Simulation summary

PBE0-D3(BJ)/SMD//B3LYP-D4 with no outer waters predicts that the aqueous conversion of [HfCl(OH)2(H2O)4]⁺ (pentagonal bipyramidal, singlet) to [HfCl(OH)2(H2O)3]⁺ (octahedral, singlet) (balanced by liquid water) (remark: not checked against measurements) has a standard Gibbs free energy change at 25 °C of -16.1 kJ/mol. HSE06 + Boltzmann transport with a constant relaxation time predicts that Ge4 La3 Pd4 (space group Immm, no. 71) (structure optimized with r2SCAN, axes chosen so that c > b > a) (remark: the same calculation in r2SCAN missed its lab check on Hall coefficients for a constant mean free path; so anisotropic that a polycrystal's value can lie far from the mean) has an ordinary low-field Hall coefficient RH for B ∥ a at 295 K (negative for electrons) of 3.64 ×10⁻¹⁰ m³/C, an ordinary RH (B ∥ b, B → 0, 295 K) of 4.16 ×10⁻¹⁰ m³/C, a weak-field ordinary Hall constant at 295 K for a c-axis field (positive if hole-like) of -1.01 ×10⁻¹⁰ m³/C and an ordinary Hall effect (OHE) coefficient averaged over orientations at 295 K (weak field, negative for electrons) of 2.27 ×10⁻¹⁰ m³/C. RPBE + a Boltzmann size-effect model gives L12 ZrRh₃ (single-crystalline, specularity parameter p = 0, average over crystal orientations) (remark: not checked against measurements; its bulk resistivity comes from a calculation that missed its lab check) an electrical resistivity at T = 295 K for a square cross-section interconnect line with 5 nm width of 29.1 micro-ohm cm, an electrical resistivity at T = 295 K for a square cross-section interconnect line with 10 nm width of 21.2 micro-ohm cm, an electrical resistivity at T = 295 K for a square cross-section interconnect line with 20 nm width of 17.3 micro-ohm cm and an electrical resistivity at T = 295 K for a square cross-section interconnect line with 50 nm width of 15.0 micro-ohm cm. HISS gives tin substituting for gallium together with added hydrogen near the amorphous Al₂O₃/amorphous InGa₃Zn₂O₈ interface (6.3 Å into the a-InGa₃Zn₂O₈ from interface 1) (remark: one site in one model; includes a wider rearrangement of the stack; its depth differs with its charge; not checked against measurements) a passivation reaction energy referenced to H₂ molecules, with the Fermi level at mid-gap of amorphous InGa₃Zn₂O₈ (negative = exothermic) of -2.24 eV. harmonic transition-state theory on r2SCAN+rVV10//rev-vdW-DF2 predicts that the reaction CH3Cl* → CH3* + Cl* on Si-terminated hexagonal MoSi2(10-11) (remark: the same calculation in rev-vdW-DF2 missed its lab check on barriers) has a log10 kf(200 °C) in s⁻¹ of 0.8, a log10 kf(300 °C) in s⁻¹ of 2.6, a log10 kf(400 °C) in s⁻¹ of 3.9, a log10 of the site-normalized backward rate constant in s⁻¹ at unit coverages, 300 °C of -14.7 and a log10 of the reactive sticking probability at 300 °C of -8.9. r2SCAN meta-GGA predicts that an O vacancy (charge +1; the missing O was bonded to 2 Ga and 1 Zn; nearest metals Ga at 1.7 Å, Ga at 2.5 Å, Zn at 2.8 Å, Ga at 3.4 Å and Ga at 3.6 Å) in amorphous Ga-Zn-O with Ga:Zn = 5:1 (remark: not checked against measurements; a learned potential made the glass; it may ionize in a larger cell; this form is never the stable one in HSE06) has a standard deviation of the full EPR spectrum due to In, Ga and H hyperfine splittings of 71.9 mT, a root-mean-square width of the entire electron spin resonance spectrum arising from indium, gallium and hydrogen hyperfine interactions (neglecting the nucleus that broadens it most) of 31.1 mT and a spin PR (fraction of the ~170-atom supercell) of 0.064. HSE06 hybrid DFT gives interstitial H in amorphous Ga-Zn oxide (Ga:Zn = 1:2) (remark: a learned potential made the glass; not checked against measurements; in r2SCAN it would probably ionise first at some sites; a larger cell would probably lower r2SCAN's barrier at some sites) a standard deviation over sites of the lowest single-hop barrier, charge -1, from H on metal to a hydroxyl of 0.37 eV. rev-vdW-DF2//r2SCAN+rVV10 predicts that SiH₃(NiPr₂) adsorbate on a hydroxylated TiO₂(001) anatase surface with a terminal OH coverage of 4.7 per nm² (adsorbed as the whole molecule, 0.78 per square nanometre) (remark: not checked against measurements; the real surface's reconstruction is left out) has an adsorption energy, defined as E(adsorbate/surface) − E(surface) − E(free adsorbate) of -0.81 eV.